{"formula": "orthorhombic VW3O8", "sg": "No. 47", "xc": "DFT-r2SCAN", "average volume per atom [Å3/atom]": 10.9}
{"formula": "tetragonal Cu2ZnTiS4", "sg": "No. 82", "xc": "HSE12s", "average volume per atom [Å3/atom]": 19.4}